Calculated properties

formula & space group & system & method & result \\
\hline
Y$_{2}$(CO$_{3}$)$_{3}$ & No. 199 & nitrogen incorporated on the oxygen sublattice, 24c (0.0, 0.37, 0.27) & r2SCAN with HSE06 band edges & triple donor level (3+/2+) above E$_{v}$ 0.23 eV; triple donor level (3+/2+) below E$_{c}$ 7.50 eV; double donor level (2+/1+) above E$_{v}$ 1.61 eV; double donor level (2+/1+) below E$_{c}$ 6.11 eV; donor level (1+/0) above E$_{v}$ 2.46 eV; donor level (1+/0) below E$_{c}$ 5.27 eV \\
HfMn6Sn6 & P6/mmm & (0001) surface, ending in half a plane of Sn over Sn & DFT (r2SCAN) & azimuthally averaged tensile surface stress 1.0 N/m \\
La$_{5}$Si$_{3}$O & No. 140 & (101) surface, top layer La, then Si & DFT (r2SCAN) & work function Φ 2.3 eV \\
rocksalt BaS & No. 225 & yttrium incorporated on the barium sublattice & r2SCAN+rVV10 with HSE06 band edges & donor level (1+/0) above E$_{v}$ 3.08 eV; donor level (1+/0) below E$_{c}$ 0.04 eV \\